Simulation summary

| formula | space group | system | method | result |
|---|---|---|---|---|
| Ba2MoO4 | I4/mmm | bands: r2scan, kelvin: 600 | r²SCAN+DMFT on the frontier bands at 600 K, paramagnetic | PM-phase bandgap Eg with the frontier bands treated in DMFT 0.0 eV; paramagnetic-state persistent on-site moment (one Cartesian component) from dynamical mean-field theory on the frontier bands 1.2 Bohr magnetons |
| LaMoO3 | Pnma | bands: r2scan, kelvin: 600 | r²SCAN+DMFT on the frontier bands at 600 K, paramagnetic | PM-phase bandgap Eg with the frontier bands treated in DMFT 1.9 eV; paramagnetic-state persistent on-site moment (one Cartesian component) from dynamical mean-field theory on the frontier bands 2.9 Bohr magnetons |
| NbO4Ru | I4_1md | bands: r2scan, kelvin: 600 | r²SCAN+DMFT on the frontier bands at 600 K, paramagnetic | PM-phase bandgap Eg with the frontier bands treated in DMFT 0.0 eV; paramagnetic-state persistent on-site moment (one Cartesian component) from dynamical mean-field theory on the frontier bands 0.7 Bohr magnetons |
| 2H-VS2 | P63/mmc | bands: r2scan, kelvin: 600 | r²SCAN+DMFT on the frontier bands at 600 K, paramagnetic | PM-phase bandgap Eg with the frontier bands treated in DMFT 0.0 eV; mass renormalization m*/m_DFT from DMFT on the frontier bands 1.2; frontier-band DFT+DMFT Sommerfeld constant per formula unit 8.2 mJ/(mol K²); paramagnetic-state persistent on-site moment (one Cartesian component) from dynamical mean-field theory on the frontier bands 0.3 Bohr magnetons |